Computed values

bare TiN(100) versus amorphous Al2O3 with 7.2 OH per nm², initial uptake of tricarbonyl(cycloheptatriene)molybdenum after the inhibitor acetic acid (100 Pa; a layer with a one-molecule gap in each cell wherever it stays), P_prec = 10 Pa by transition-state theory on rev-vdW-DF2//r2SCAN+rVV10 (no better than guessing on published processes) (remark: this method missed its lab check on sticking probabilities; first steps on ideal surfaces, not a film's selectivity; one patch of a glass that a learned potential made; the limits are for a further step that takes 1 s or no time; the slab has a lower form; this approach missed its lab check on selectivity; uptake on Al2O3 is rough; uptake on TiN(100) is rough) -> lower limit of log10 of the uptake rate on TiN(100) over that on Al2O3 (150 °C) -1.3, lower limit of log10 of the uptake rate on TiN(100) over that on Al2O3 (250 °C) -3.5, lower limit of log10 of the uptake rate on TiN(100) over that on Al2O3 (350 °C) -4.6, upper limit of log10 of the uptake rate on TiN(100) over that on Al2O3 (150 °C) 10.1, upper limit of log10 of the uptake rate on TiN(100) over that on Al2O3 (250 °C) 8.0, upper limit of log10 of the uptake rate on TiN(100) over that on Al2O3 (350 °C) 6.6